Computed values

Calculations on the hafnium gallium nitride Hf₂GaN [P6₃/mmc] with DFT (r2SCAN) yield an intrinsic resistivity at 300 K of 22.0 uOhm cm.

With DFT (r2SCAN), we obtain for SrNiIn₄ intermetallic [Cmcm] an intrinsic resistivity at 300 K of 17.0 uOhm cm.